Computed values

According to r2SCAN+rVV10, PbAg2C2O6 (space group P-3, #147) (fixed CaAg2C2O6 cell) has an orientationally averaged effective hole mass (harmonic average) of 4.053 m₀.